Formula, Space group, Method, Inverse screening length [Å⁻¹]
RbAg2SbS4, "P3_221, trigonal", a fit to the RPA's screening (on r²SCAN's bands), 1.21
Zn3(AsO4)2 (trizinc diarsenate), "P2_1/c, monoclinic", a fit to the RPA's screening (on r²SCAN's bands), 1.37
Ba3La4O9, R3, a fit to the RPA's screening (on r²SCAN's bands), 1.33
grumiplucite (Bi2HgS4), "C2/m, monoclinic", a fit to the RPA's screening (on r²SCAN's bands), 1.23
Mg2C (magnesium methanide), "Fm-3m, cubic", a fit to the RPA's screening (on r²SCAN's bands), 1.24
Y2MgS4, "Pnma, orthorhombic", a fit to the RPA's screening (on r²SCAN's bands), 1.23
MgSb4Te7, P-3m1, a fit to the RPA's screening (on r²SCAN's bands), 1.15
Sr4HfO6, R-3c, a fit to the RPA's screening (on r²SCAN's bands), 1.40
Zr3SnO8, "P-43m, cubic", a fit to the RPA's screening (on r²SCAN's bands), 1.49
BaSn3O4, "P-62c, hexagonal", a fit to the RPA's screening (on r²SCAN's bands), 1.25
β-NaFeO2-type magnesium silicon nitride, -, a fit to the RPA's screening (on r²SCAN's bands), 1.39
monoclinic zirconium(IV) oxide, "P2_1/c, monoclinic", a fit to the RPA's screening (on r²SCAN's bands), 1.47
Sb(BF4)F4, "P2_1/c, monoclinic", a fit to the RPA's screening (on r²SCAN's bands), 1.45
Bi2Ge2O7, "C2/m, monoclinic", a fit to the RPA's screening (on r²SCAN's bands), 1.31
Ag2BeGeS4, "I-4, tetragonal", a fit to the RPA's screening (on r²SCAN's bands), 1.29
defect chalcopyrite zinc selenogallate, -, a fit to the RPA's screening (on r²SCAN's bands), 1.22
ordered CdSe0.8S0.2, "P3m1, trigonal", a fit to the RPA's screening (on r²SCAN's bands), 1.17
TlIn3Al8P12, "P1, triclinic", a fit to the RPA's screening (on r²SCAN's bands), 1.20
YbCl2 (ytterbium dichloride), "Pbca, orthorhombic", a fit to the RPA's screening (on r²SCAN's bands), 1.31
As2TeSe2, "P2_1/c, monoclinic", a fit to the RPA's screening (on r²SCAN's bands), 1.16
AlF3 (aluminium trifluoride), "C2/m, monoclinic", a fit to the RPA's screening (on r²SCAN's bands), 1.50
Zn3Se2S, Cc, a fit to the RPA's screening (on r²SCAN's bands), 1.24
kalsilite KAlSiO4, "P31c, trigonal", a fit to the RPA's screening (on r²SCAN's bands), 1.38
Cs2SiP2, "Ibam, orthorhombic", a fit to the RPA's screening (on r²SCAN's bands), 1.14
ordered Ga0.5Al0.5P, "P-4m2, tetragonal", a fit to the RPA's screening (on r²SCAN's bands), 1.23
ordered CdGeAs1.5P0.5, "C2, monoclinic", a fit to the RPA's screening (on r²SCAN's bands), 1.19
Sc3BO6, "Cmc2_1, orthorhombic", a fit to the RPA's screening (on r²SCAN's bands), 1.48
wurtzite-derived zinc antimony nitride, -, a fit to the RPA's screening (on r²SCAN's bands), 1.36
Ag2InBSe4, I-4, a fit to the RPA's screening (on r²SCAN's bands), 1.22
RbLuSe2, "R-3m, rhombohedral", a fit to the RPA's screening (on r²SCAN's bands), 1.23
matlockite lead chloride fluoride, -, a fit to the RPA's screening (on r²SCAN's bands), 1.29
chalcopyrite MgSiP2, I-42d, a fit to the RPA's screening (on r²SCAN's bands), 1.20